Task: estimate the r²SCAN result for Be13BCl5F24 (Cm).
Answer: theoretical band gap 5.5 eV

Task: estimate the r²SCAN result for ZnTa13C14 (R-3).
Answer: energy of formation -0.6 eV per atom

Q: What does RPBE give for the Be3Rh4 (103) surface (I4/mmm)?
A: The adsorption energy of N by RPBE is -0.41 eV, the adsorption energy of O by RPBE is -0.95 eV and the adsorption energy of N less that of O by RPBE is 0.54 eV.

Task: estimate the r²SCAN result for Zr2Sc4SiN8 (C2/m).
Answer: volume 12 Å³ per atom

Task: estimate the r²SCAN result for the NbBiBa2O6 (11-20) surface (R-3).
Answer: surface energy 0.5 J/m²

Task: estimate the r²SCAN result for the Au2Ti3B4 (0001) surface (P-3m1) (remark: on (0001), O next to Au, H to Ti).
Answer: energy of H2O's fragments side by side in r2SCAN 0.75 eV

Task: estimate the r²SCAN result for Ta2CsO5F (I-4m2).
Answer: density 6.75 g/cm³, energy above competing phases -23 meV/atom and cohesive energy 6.65 eV/atom

Task: estimate the a hydrogen-like model (on r2SCAN's band mass) result for a F atom occupying an O lattice site in Ga2MgGeO6 (R3) (remark: a hydrogen-like estimate).
Answer: defect's donor level by HSE06, below the conduction-band bottom 0.03 eV and defect's deepest level by HSE06, from the nearer band edge 0.03 eV

Q: What does RPBE give for the Ba4GeO3 (101) surface (P21/m) (remark: on (101), with the saddle 0.11 eV below the gas)?
A: The barrier to splitting gaseous NH3 in RPBE is 0.00 eV.

Q: What does r²SCAN give for Ba4Al5SiAsO12 (I-4)?
A: The net moment is 0.0 μB per atom.

Q: What does r2SCAN+rVV10 give for rock-salt CaO (Fm-3m)?
A: The bulk modulus is 120 GPa.
Experiment gives it a bulk modulus of 114 GPa (298 K, crystalline).

Task: estimate the r²SCAN result for Ga2Ni3Ge (P212121).
Answer: net moment 0.0 μB per atom

Task: estimate the HSEsol result for K8Ba8Nb8TeS31 (Pm).
Answer: energy of formation -1.6 eV per atom

Q: What does GGA-PBEsol give for the SnMgGeO4 (100) surface (Pnma)?
A: The surface energy is 0.0 J/m².

Q: What does r²SCAN give for the ordered CoGe0.5Si0.5 (102) surface (P21) (non-spin-polarized)?
A: The surface energy is 1.8 J/m².

Q: What does HSE give for Hf2Lu2O7 (Ama2)?
A: The theoretical band gap is 5.3 eV.